At the r²SCAN level, GaLaF6 in Fm-3m, No. 225 shows a shear modulus μ of 30.5 GPa, a Young's modulus of elasticity of 81.7 GPa, a Poisson's coefficient ν of 0.34, a crystallographic density Dx of 3.57 g/cm3, an incompressibility K of 84.7 GPa and an elastic anisotropy (universal index) of 7.7.
At the r²SCAN+U level, AgCuCr2O4 in P-6m2 shows a shear modulus μ of 51.7 GPa, a Young's modulus of elasticity of 140 GPa, a Poisson's coefficient ν of 0.36, a crystallographic density Dx of 6.16 g/cm3, an incompressibility K of 157 GPa and an elastic anisotropy (universal index) of 3.8.
According to r²SCAN, Zr2HfAs3 in Immm, No. 71 has a shear modulus μ of 68.0 GPa, a Young's modulus of elasticity of 173 GPa, a Poisson's coefficient ν of 0.27, a crystallographic density Dx of 8.05 g/cm3, an incompressibility K of 128 GPa and an elastic anisotropy (universal index) of 2.0.
At the r²SCAN+rVV10 level, NbRbCl6 in C2/c, No. 15 shows a shear modulus μ of 9.4 GPa, a Young's modulus of elasticity of 23.7 GPa, a Poisson's coefficient ν of 0.26, a crystallographic density Dx of 3.05 g/cm3, an incompressibility K of 16.3 GPa and an elastic anisotropy (universal index) of 0.21.